Simulation summary

With r2SCAN+rVV10, we obtain for Pb single atom + V_S(top) + V_S(bottom), nearest pair, in free-standing 1T-HfS₂ monolayer (where it lands) (remark: the spin state depends on the k-mesh) a Hirshfeld moment of Pb of 0.03 μB and a net spin moment of 0.0 μB.